Al4Hf3C6 [R-3m] / DFT (r2SCAN) (remark: doubtful: the k-mesh, or the interpolation on it, may be too coarse) / mean density of states in a window of roughly ±0.4 eV centred on E<sub>F</sub>: 0.129 states/eV per atom
Mg<sub>14</sub>NaNb [P-6m2, #187], +3% biaxial strain in the (11-20) plane, other dimensions held / DFT-PBE / mean density of states in a window of roughly ±0.4 eV centred on E<sub>F</sub>: 0.561 states/eV per atom
Al<sub>3</sub>C<sub>5</sub>Zr<sub>3</sub> [P6<sub>3</sub>/mmc, #194], at 6 GPa / DFT (r2SCAN) / mean density of states in a window of roughly ±0.4 eV centred on E<sub>F</sub>: 0.084 states/eV per atom
Ti2Sn2S5Se3 [Pm] / rev-vdW-DF2 / mean density of states in a window of roughly ±0.4 eV centred on E<sub>F</sub>: 0.302 states/eV per atom
Ce [Fm-3m, #225], started as fcc / SCAN / mean density of states in a window of roughly ±0.4 eV centred on E<sub>F</sub>: 1.957 states/eV per atom
ordered Ta<sub>0.5</sub>Nb<sub>0.5</sub> [P4/mmm, #123] / DFT-PBE / mean density of states in a window of roughly ±0.4 eV centred on E<sub>F</sub>: 1.383 states/eV per atom / total energy with respect to the P4/nmm configuration with 25% unlike-atom pairs: 0.858 meV/atom
Co<sub>2</sub>NiTe<sub>4</sub> [Fd-3m, #227] / DFT (LDA) / mean density of states in a window of roughly ±0.4 eV centred on E<sub>F</sub>: 0.439 states/eV per atom / modulus of rigidity (Hill average): 44.33 GPa / isotropic Young's modulus in the Voigt–Reuss–Hill (VRH) scheme: 116.7 GPa / elastic constant C<sub>11</sub>: 171.4 GPa / elastic constant C<sub>12</sub>: 73.57 GPa / elastic constant C<sub>44</sub>: 41.50 GPa
CsBiRe2O8 [P-3m1], +1.5% biaxial strain in the (0001) plane / DFT (r2SCAN) / mean density of states in a window of roughly ±0.4 eV centred on E<sub>F</sub>: 0.502 states/eV per atom / strain energy: 1.346 meV/atom / mean in-plane stress σ<sub>∥</sub> (positive = tensile): 0.720 GPa
TiTa2V5C4 [P3m1] / DFT (r2SCAN) / mean density of states in a window of roughly ±0.4 eV centred on E<sub>F</sub>: 0.527 states/eV per atom
C<sub>5</sub>GeSi<sub>4</sub>Sn<sub>2</sub> [P3m1, #156], +3.6% biaxial strain in the (10-10) plane / DFT-PBEsol / mean density of states in a window of roughly ±0.4 eV centred on E<sub>F</sub>: 0.180 states/eV per atom / strain energy: 32.41 meV/atom / mean in-plane stress σ<sub>∥</sub> (positive = tensile): 10.37 GPa
MgMn<sub>2</sub>Se<sub>4</sub> [Fd-3m, #227], spins ferromagnetic / DFT (LDA) (remark: doubtful) / mean density of states in a window of roughly ±0.4 eV centred on E<sub>F</sub>: 0.820 states/eV per atom / spin polarization near the Fermi level: -69.52 %
B<sub>7</sub>P<sub>8</sub>Sb [P-6m2, #187] / vdW-DF-cx / mean density of states in a window of roughly ±0.4 eV centred on E<sub>F</sub>: 0.195 states/eV per atom